- Ho₂NiAs₂ (holmium nickel arsenide) (#194): r2SCAN meta-GGA unscreened Drude ħω_p 2.14 eV, minimum Drude plasma frequency over polarization directions 1.68 eV, lowest bulk plasmon energy 0.56 eV, spectral width of the transmission window above the plasmon 0.00 eV, solar energy absorption of an opaque layer 57 %, VLT (10 nm film) 35 %
- Ge1 La1 Rh6 Si3 (#187): r2SCAN meta-GGA unscreened Drude ħω_p 3.29 eV, minimum Drude plasma frequency over polarization directions 2.98 eV, lowest bulk plasmon energy 17.81 eV, solar energy absorption of an opaque layer 46 %, VLT (10 nm film) 21 %, spectral width of the indefinite-permittivity range 0.00 eV
- C1 Hf3 N3 Zr1 (#221): r2SCAN meta-GGA unscreened Drude ħω_p 7.42 eV, lowest bulk plasmon energy 2.83 eV, spectral width of the transmission window above the plasmon 0.00 eV, quasi-static Q_LSPR (−ε_1/ε_2) at 633 nm 3.5, solar energy absorption of an opaque layer 21 %, VLT (10 nm film) 69 %
- YbAlB4 (Cmmm): r2SCAN meta-GGA unscreened Drude ħω_p 3.34 eV, minimum Drude plasma frequency over polarization directions 2.26 eV, lowest bulk plasmon energy 19.82 eV, solar energy absorption of an opaque layer 48 %, VLT (10 nm film) 40 %, spectral width of the indefinite-permittivity range 0.00 eV
- Mg-Ni-Pd compound Mg₄Ni₃Pd (#166): r2SCAN meta-GGA unscreened Drude ħω_p 6.20 eV, minimum Drude plasma frequency over polarization directions 6.15 eV, lowest bulk plasmon energy 14.19 eV, quasi-static Q_LSPR (−ε_1/ε_2) at 633 nm 0.63, solar energy absorption of an opaque layer 33 %, VLT (10 nm film) 35 %
- Sr-Ag-In compound Sr₂Ag₂In (#12): r2SCAN meta-GGA unscreened Drude ħω_p 3.06 eV, minimum Drude plasma frequency over polarization directions 2.36 eV, lowest bulk plasmon energy 8.75 eV, quasi-static Q_LSPR (−ε_1/ε_2) at 633 nm 0.73, solar energy absorption of an opaque layer 35 %, VLT (10 nm film) 38 %
- Ir-Pt-Cu compound IrPt₄Cu₃ (#139): r2SCAN meta-GGA unscreened Drude ħω_p 4.58 eV, minimum Drude plasma frequency over polarization directions 3.28 eV, lowest bulk plasmon energy 23.27 eV, quasi-static Q_LSPR (−ε_1/ε_2) at 633 nm 0.64, solar energy absorption of an opaque layer 27 %, VLT (10 nm film) 15 %
- Sc-Ni-Ga compound Sc₃Ni₂Ga₉ (#71): r2SCAN meta-GGA unscreened Drude ħω_p 3.77 eV, minimum Drude plasma frequency over polarization directions 2.48 eV, lowest bulk plasmon energy 14.87 eV, solar energy absorption of an opaque layer 43 %, VLT (10 nm film) 17 %, spectral width of the indefinite-permittivity range 0.00 eV
- Ni-Zn-Al compound Ni₆ZnAl (#187): r2SCAN meta-GGA unscreened Drude ħω_p 4.22 eV, minimum Drude plasma frequency over polarization directions 3.60 eV, lowest bulk plasmon energy 12.93 eV, quasi-static Q_LSPR (−ε_1/ε_2) at 633 nm 0.58, solar energy absorption of an opaque layer 31 %, VLT (10 nm film) 23 %
- YPd4GaAl2 (R-3m): r2SCAN meta-GGA unscreened Drude ħω_p 5.40 eV, minimum Drude plasma frequency over polarization directions 4.54 eV, lowest bulk plasmon energy 13.30 eV, quasi-static Q_LSPR (−ε_1/ε_2) at 633 nm 1.2, solar energy absorption of an opaque layer 30 %, VLT (10 nm film) 43 %
- Ba2PtAu (Fm-3m): r2SCAN meta-GGA unscreened Drude ħω_p 4.72 eV, lowest bulk plasmon energy 9.00 eV, threshold photon energy ħω_ib for interband absorption 0.85 eV, solar energy absorption of an opaque layer 55 %, VLT (10 nm film) 32 %, mean interband ε″ (800–2500 nm) 2.2
- CaPd2As2 (P4/mmm): r2SCAN meta-GGA unscreened Drude ħω_p 4.77 eV, minimum Drude plasma frequency over polarization directions 4.64 eV, lowest bulk plasmon energy 14.00 eV, quasi-static Q_LSPR (−ε_1/ε_2) at 633 nm 0.09, solar energy absorption of an opaque layer 45 %, VLT (10 nm film) 39 %
- Ba₂Mg₄AuGe₃ (barium magnesium gold germanide) (#115): r2SCAN meta-GGA unscreened Drude ħω_p 3.44 eV, minimum Drude plasma frequency over polarization directions 1.17 eV, lowest bulk plasmon energy 11.48 eV, solar energy absorption of an opaque layer 51 %, VLT (10 nm film) 38 %, spectral width of the indefinite-permittivity range 0.25 eV
- Cu1 P1 Sb1 Sr2 (#36): r²SCAN+rVV10 unscreened Drude ħω_p 2.62 eV, minimum Drude plasma frequency over polarization directions 0.41 eV, lowest bulk plasmon energy 12.74 eV, solar energy absorption of an opaque layer 65 %, VLT (10 nm film) 49 %, spectral width of the indefinite-permittivity range 0.77 eV
- HfRhPd2 (P4/mmm): r2SCAN meta-GGA unscreened Drude ħω_p 4.40 eV, minimum Drude plasma frequency over polarization directions 4.13 eV, lowest bulk plasmon energy 9.74 eV, solar energy absorption of an opaque layer 47 %, VLT (10 nm film) 14 %, spectral width of the indefinite-permittivity range 0.00 eV
- Ho-Co-Cu compound HoCo₃Cu₂ (#191): r2SCAN meta-GGA unscreened Drude ħω_p 3.42 eV, minimum Drude plasma frequency over polarization directions 3.34 eV, lowest bulk plasmon energy 10.85 eV, quasi-static Q_LSPR (−ε_1/ε_2) at 633 nm 0.06, solar energy absorption of an opaque layer 40 %, VLT (10 nm film) 21 %